First-principles data

Crystal, Space group, Case, Theory, Remark, Result
vacancy-ordered double perovskite Cl6Cs2W, Fm-3m, -, DFT (PBE), -, density of states within about 0.2 eV of the Fermi level 1.472 states/eV per atom
C2Ge3Pb3, R3m, -, PET-OMat-S (machine-learned potential), without LO-TO splitting, top optical phonon 691 cm⁻¹
CsF6Rb2Sc, I4/m, +2.4% biaxial strain in the (110) plane, DFT-LDA, -, mean electron mass 0.49 electron masses
O3SnZn, R32, +1.2% biaxial strain in the (0001) plane, DFT (PBE), -, "energy relative to the unstrained cell 3.039 meV/atom; mean in-plane stress, positive in tension 3.585 GPa"
ordered InP0.25As0.75, I-42m, -, DFT (PBEsol), -, density 5.428 g/cm³; mean distance to the nearest neighbour 2.583 Å; lattice constant a 6.027 Å; lattice constant c 24.09 Å
Ba2O9SrTi3, P4mm, +0.5% biaxial strain in the (100) plane, DFT (PBE), -, "hole mass (harmonic mean over directions) 1.287 m_e; energy relative to the unstrained cell 0.288 meV/atom; mean in-plane stress, positive in tension 0.930 GPa"
ordered PbS0.5Se0.5, R-3m, "-1.5% uniaxial strain along [1-100], other dimensions held", PET-MAD-S 1.6 (machine-learned potential), -, "energy relative to the unstrained cell 1.730 meV/atom; uniaxial stress, positive in tension -1.329 GPa"
ordered NaMg0.5Hg0.5, P6_3/mmc, -, vdW-DF-cx, -, volume 25.2 Å³ per atom